Calculated properties

GaVS2Se2 (P2/m); DFT-PBEsol; density of states within about 0.2 eV of the Fermi level 0.519 states/eV per atom; spin polarisation near the Fermi level 22.84 %; largest spin moment on one atom 0.581 μB